## La4ZnGa2 (R-3m)
r2SCAN meta-GGA results
quadrupole coupling size (Ga): 0.635 MHz
highest NQR line (Ga): 0.318 MHz

## K3CeBi3S8 (R-3m)
r2SCAN+rVV10 results
nearest neighbours (Ce–S): 2.74 Å
nearest neighbours (Bi–S): 2.83 Å
nearest neighbours (K–S): 3.17 Å

## CaCuAu4 (C2/m)
r2SCAN meta-GGA results
states at the Fermi level per eV per atom of its element (Ca 3d): 0.25
states at the Fermi level per eV per atom of its element (Cu 3d): 0.11
states at the Fermi level per eV per atom of its element (Au 5d): 0.053

## Ca2Ir3Zn (R-3m)
r2SCAN meta-GGA results
mean Bader basin volume (Ca): 12.4 Å³
mean Bader basin volume (Ir): 22.7 Å³
mean Bader basin volume (Zn): 13.7 Å³

## ScSnTaO6 (P42nm)
r2SCAN + SOC results
valence spin splitting: 0.00 meV
conduction spin splitting: 0.00 meV

## KYGe2Cl8 (P-1)
HSE06 hybrid DFT results
calculated least direct gap: 4.59 eV
calculated band gap with spin-orbit coupling: 4.46 eV

## C6H4Br2O2S (Cc)
r2SCAN+rVV10 results
calculated least direct gap: 3.25 eV

## Ca2Rh4InGe3 (P-4m2)
r2SCAN meta-GGA results
energy of formation: -0.74 eV per atom

## Cs3Bi2F9 (P321)
r2SCAN meta-GGA results
hole mass (in the ab plane): 1.1 m_e
hole mass (along c): 5.8 m_e

## Hf3CoPd2Al3 (P-62m)
r2SCAN meta-GGA results
interband ε2 (0.5 eV): 32
interband ε2 (0.75 eV): 31
interband ε2 (1 eV): 21
interband ε2 (1.25 eV): 21
interband ε2 (1.5 eV): 30
interband ε2 (2 eV): 32

## Ba4RhI4 (C2/m)
r2SCAN+rVV10 results
wavelength (dip in reflectance): 390 nm
reflectance (dip in reflectance): 13 %

## Rb2KAlAs2 (Ibam)
r2SCAN+rVV10 results
nearest neighbours (Al–As): 2.54 Å
nearest neighbours (K–As): 3.25 Å
nearest neighbours (Rb–As): 3.40 Å